Simulation summary

[HSE06] Ga vacancy with added 2 H near the interface of Al₂O₃ on GaN(0001), 0.8 Å inside GaN from interface 1, Al₂O₃/GaN on the (0001) Ga face (remark: one site in one model; includes a wider rearrangement of the stack; not checked against measurements): energy gained on binding 2 isolated hydrogen atoms, Fermi level at the CBM of GaN = 7.20 eV